Task: estimate the r2SCAN+rVV10 with HSE06 band edges result for a film of R-3m Ge4As2Te7(0001) on P63/mmc MoTe2(0001), lattice match 2.
Answer: valence offset (film less substrate) 0.834 eV

Q: What does HSE06+SOC give for Al0.25Ga0.75Sb/In0.875Al0.125As0.5625Sb0.4375 on a (001) AlAs0.125Sb0.875 substrate?
A: The electron barrier from the first layer into the second is -0.744 eV, the hole barrier from the first layer into the second is 0.134 eV, the computed first layer's gap is 0.885 eV and the computed second layer's gap is 0.275 eV.

Q: What does HSE06 with r2SCAN's spin-orbit shift give for a HgI2/MoSi2N4 van der Waals heterostructure?
A: The computed lower sheet's gap is 2.40 eV and the computed upper sheet's gap is 2.56 eV.

Task: estimate the r2SCAN+rVV10 with HSE06 band edges result for monolayer InSe on a Rh(110) electrode (remark: the sheet didn't stay whole; this method failed a lab check: a barrier's change between two contacts, against spectra).
Answer: electron barrier 0.783 eV and hole barrier 1.63 eV